Calculated properties

r²SCAN run on O diffusion along the Σ5 (001) twist grain boundary in fcc Cu (remark: this method missed its lab check) finished: segregation energy from its most stable site in bulk Cu (negative if bound) = -0.85 eV
PBEsol on r2SCAN geometries run on TiB2 (space group P6/mmm), La migration by the vacancy mechanism, on Ti's site, paired with a vacancy of Ti, rich limits set by the pure elements or spontaneous vacancies, ignoring other compounds (remark: the same calculation in r2SCAN missed its lab check; may not be converged with the cell's size; diffusion in real samples may be far faster) finished: activation energy of diffusion with equilibrium vacancies (Ti-rich) = 11.19 eV, activation energy of diffusion with equilibrium vacancies (B-rich) = 7.80 eV
PBEsol on r2SCAN geometries run on AlTiN₂ (space group #141), Sb diffusing by the vacancy mechanism, alloy with ordered site occupancy, diffusing atom at a N lattice site, forming a pair with a missing N atom (remark: the same calculation in r2SCAN missed its lab check; diffusion in real samples may be far faster) finished: activation energy of diffusion with equilibrium vacancies (against N2) = 6.38 eV
r2SCAN+rVV10//rev-vdW-DF2 run on CH₃CH₂OH on CH₂CHCH₂-precovered Ir(111) (2.9 CH₂CHCH₂/nm²), 1.03 nm² of surface per periodic cell (remark: the same calculation in rev-vdW-DF2 missed its lab check on clean surfaces; it binds differently on the clean surface) finished: change in adsorption energy from the clean surface (positive if weaker) = 0.34 eV
HSE06 on r2SCAN geometries run on amorphous In-Zn oxide (In:Zn = 1:3), metal with a share of the trapped electrons at an O vacancy holding one H (charge -1; with two electrons trapped on metals) (remark: such values missed their lab check; a learned potential made the glass; most sites may ionize in a larger cell; some sites aren't minima in HSE06; some sites include a lasting rearrangement of the glass; most sites are probably less stable than at charge +1) finished: size of the quadrupole coupling C_Q of ⁶⁷Zn (mean over the 14 sites where it's bonded to 3 O) = 22.5 MHz
optB88-vdW//rev-vdW-DF2 run on CH₃CH* → CH₃* + CH* on Al/Ru-terminated RuAl(110) (remark: the same calculation in rev-vdW-DF2 missed its lab check) finished: activation barrier from the adsorbed reactant = 0.96 eV
LAK on r2SCAN geometries run on amorphous ternary oxide containing indium and gallium in a mole ratio of 1 to 2, Ga atom (bonded to 4 O at 1.83 to 1.92 Å), melt-quench model no. 4, without defects (remark: such values missed their lab check; a learned potential made the glass) finished: quadrupole coupling C_Q of ⁷¹Ga = -17.7 MHz
HSE06 on r2SCAN+rVV10 geometries run on 180° polarization domain wall on the (010) plane of orthorhombic Hf₀.₈₀₆Ce₀.₁₉₄O₂ (space group No. 29, Pca2_1), continuous tetragonal order, polar layers lined up across the wall, single disorder realization, 216 sites (remark: not checked against measurements; a layer may have turned towards the monoclinic phase; the walls aren't all flat) finished: wall energy = 174 mJ/m²
r²SCAN run on ruthenium metal (Ru) (space group #194), decohesion at a (0001) layer of cobalt atoms substituting for ruthenium, Co areal density 7.9 nm⁻², i.e. 1 per 2 in-plane primitive cells, uncharged cell, interlayer spacing 2.13 Å at the cut finished: largest atomic magnetic moment (at a rigid opening of 0.25 Å) = 1.86 μB, largest atomic magnetic moment (at a rigid opening of 0.45 Å) = 1.95 μB, largest atomic magnetic moment (at a rigid opening of 0.57 Å) = 1.98 μB, largest atomic magnetic moment (at a rigid opening of 0.65 Å) = 2.00 μB, largest atomic magnetic moment (at a rigid opening of 0.9 Å) = 2.03 μB, largest atomic magnetic moment (at a rigid opening of 1.4 Å) = 2.03 μB
r2SCAN with HSE06 band edges run on Al₇BN₈ (space group #8), Crᵢ center, chemically ordered alloy, growth conditions giving the lowest formation energy, Δμ(Cr) = 0 eV with respect to elemental Cr (remark: a lower state may be missing; not checked against measurements) finished: formation energy with Fermi level in mid gap = 3.38 eV
HSE06 on r2SCAN geometries run on InAlP₂:Be (P-4m2, [Be] = 6.8×10²⁰ cm⁻³, 6.25% of Al sites), long-range-ordered alloy, regularly spaced neutral dopants, constrained to the pristine r2SCAN cell, no SO coupling (remark: this method missed its lab check) finished: optical effective mass along c (undoped host with as many holes in rigid bands) = 0.710 m_e, optical effective mass perpendicular to c (undoped host with as many holes in rigid bands) = 0.606 m_e
r2SCAN on HSE06 geometries run on alpha-aluminum oxide, Zr_Al–Hᵢ center, charge -1, spin 1/2, about C1 symmetry, nucleus: Zr with 1 H at 1.77 Å and 6 O at 2.07 to 2.22 Å, part of the defect and with the most spin finished: net spin on the atom (in its Voronoi cell) = 0.649 electrons
r2SCAN+rVV10 run on lone Ta ad-atom directly on NiAl(110), with no layer in between finished: distance to the nearest Ni atom (at its lowest site) = 2.30 Å, height above the clean surface's outermost atom (at its lowest site) = 1.49 Å, Bader charge (at its lowest site) = -0.22 e, magnitude of its Hirshfeld spin moment (at its lowest site) = 0.00 μB
r2SCAN+rVV10 run on sp²-bonded a-BN, reaction B-N + HCl → B-Cl + H-N of one molecule with one B-N bond, product structure, from one representative bond of length 1.47 Å between the attacked B (bound to 3 N) and the departing N (bound to 3 B, at 110° and 122° to the bond) (remark: the glass is a bond-switching model; the molecule splits at another bond first) finished: distance from the attacked B to the leaving N = 2.89 Å, distance from the attacked B to the molecule's Cl = 1.77 Å, distance from the molecule's Cl to the transferred H = 4.17 Å, distance from the leaving N to the transferred H = 1.01 Å
harmonic transition-state theory on RPBE//rev-vdW-DF2 run on reaction Mo(CH2CHCH2)Cp(CO)2* → Mo(CH2CCH2)Cp(CO)2* + H* on Mo(321) precovered with 10.8 O per nm², 1.67 nm² of surface per periodic cell (remark: may be too fast, as any rise to the separated fragments isn't counted) finished: log10 of the reaction probability per collision from the gas (300 °C, if the layer doesn't block it) = -23.5
ωB97M-V//ωB97X-D3(BJ) run on the gas-phase protolysis WO2Cl2 + (CH3)2NNH2 → WO2(CH3N(CH3)NH)Cl + HCl (remark: this method missed its lab check on activation energies) finished: activation enthalpy at 298 K (from separated reactants, singlet path) = 7.3 kJ/mol